Simulation summary

1. MoNi₃ [Pmmn]: r²SCAN vF (rms) 2.94 10⁵ m/s, ωp,a 2.75 eV, plasma frequency ωp along b 5.69 eV, plasma frequency along the c axis 2.40 eV
2. titanium nickelide austenite: r²SCAN vF (rms) 3.80 10⁵ m/s, ωp,a 5.87 eV, plasma frequency ωp along b 5.87 eV, plasma frequency along the c axis 5.87 eV
3. SrZnGa [P6₃/mmc]: r²SCAN vF (rms) 5.70 10⁵ m/s, ωp,a 4.57 eV, plasma frequency ωp along b 4.57 eV, plasma frequency along the c axis 4.33 eV
4. Ba₂MgCd₆ [P3̄m1]: r²SCAN vF (rms) 5.44 10⁵ m/s, ωp,a 4.37 eV, plasma frequency ωp along b 4.37 eV, plasma frequency along the c axis 3.93 eV
5. WRu3 [P63/mmc]: r²SCAN vF (rms) 3.92 10⁵ m/s, ωp,a 4.73 eV, plasma frequency ωp along b 4.73 eV, plasma frequency along the c axis 6.41 eV
6. Ti₃Pd₄ [I4/mmm]: r²SCAN vF (rms) 2.87 10⁵ m/s, ωp,a 3.77 eV, plasma frequency ωp along b 3.77 eV, plasma frequency along the c axis 2.47 eV
7. disodium peroxide [Pm3̄m]: r²SCAN vF (rms) 5.21 10⁵ m/s, ωp,a 4.82 eV, plasma frequency ωp along b 4.82 eV, plasma frequency along the c axis 4.82 eV
8. V₄CN [C2/m]: r²SCAN vF (rms) 3.45 10⁵ m/s, ωp,a 4.25 eV, plasma frequency ωp along b 3.98 eV, plasma frequency along the c axis 4.06 eV
9. BaSrHfNbO₆ [F4̄3m]: r²SCAN vF (rms) 4.22 10⁵ m/s, ωp,a 2.85 eV, plasma frequency ωp along b 2.85 eV, plasma frequency along the c axis 2.85 eV
10. Nb₃Mo₃SnGe [R3]: r²SCAN vF (rms) 3.80 10⁵ m/s
11. D022 vanadium trialuminide: r²SCAN vF (rms) 2.01 10⁵ m/s, ωp,a 1.12 eV, plasma frequency ωp along b 1.12 eV, plasma frequency along the c axis 1.33 eV
12. molybdenum triboride [R3̄m]: r²SCAN vF (rms) 5.29 10⁵ m/s, ωp,a 2.96 eV, plasma frequency ωp along b 2.96 eV, plasma frequency along the c axis 3.00 eV
13. Cu₃GeS₄ [I4̄2m]: r²SCAN vF (rms) 3.07 10⁵ m/s, ωp,a 2.92 eV, plasma frequency ωp along b 2.92 eV, plasma frequency along the c axis 2.86 eV
14. Zr₂Ir₂In [P4/mbm]: r²SCAN vF (rms) 5.08 10⁵ m/s, ωp,a 4.33 eV, plasma frequency ωp along b 4.33 eV, plasma frequency along the c axis 4.11 eV
15. Pd4Cu3 [C2/m]: r²SCAN vF (rms) 3.34 10⁵ m/s, ωp,a 3.76 eV, plasma frequency ωp along b 4.33 eV, plasma frequency along the c axis 3.90 eV
16. ZrMoGe [Pnma]: r²SCAN vF (rms) 3.87 10⁵ m/s, ωp,a 3.31 eV, plasma frequency ωp along b 2.51 eV, plasma frequency along the c axis 3.06 eV
17. CaIrB [Cmce]: r²SCAN vF (rms) 4.42 10⁵ m/s, ωp,a 1.33 eV, plasma frequency ωp along b 3.28 eV, plasma frequency along the c axis 3.64 eV
18. V2B3 [Cmcm]: r²SCAN vF (rms) 4.08 10⁵ m/s, ωp,a 4.52 eV, plasma frequency ωp along b 4.03 eV, plasma frequency along the c axis 5.07 eV
19. MgTaN2 [R-3m]: r²SCAN vF (rms) 7.10 10⁵ m/s, ωp,a 6.63 eV, plasma frequency ωp along b 6.63 eV, plasma frequency along the c axis 2.87 eV
20. A15 Mo₃Ga: r²SCAN vF (rms) 4.86 10⁵ m/s, ωp,a 4.33 eV, plasma frequency ωp along b 4.33 eV, plasma frequency along the c axis 4.33 eV
21. Hf₄C₃ [C2/m]: r²SCAN vF (rms) 4.90 10⁵ m/s
22. Mg₄CuIn [I422]: r²SCAN vF (rms) 9.01 10⁵ m/s, ωp,a 6.56 eV, plasma frequency ωp along b 6.56 eV, plasma frequency along the c axis 6.12 eV
23. RuPt₈ [I4/mmm]: r²SCAN vF (rms) 4.81 10⁵ m/s, ωp,a 5.90 eV, plasma frequency ωp along b 5.90 eV, plasma frequency along the c axis 6.21 eV
24. Pt₂RhGe [I4/mcm]: r²SCAN vF (rms) 2.92 10⁵ m/s, ωp,a 3.33 eV, plasma frequency ωp along b 3.33 eV, plasma frequency along the c axis 3.10 eV